DFT results

r2SCAN gives silicon at the Σ9 (221)[11̄0] symmetric tilt grain boundary in bcc tungsten (most stable site, one solute atom per 0.90 nm²) a shortest Si-W distance from the solute of 2.44 Å, a q_Bader of the Si solute of -0.60 e and a Voronoi cell volume of the Si solute of 14.1 Å³.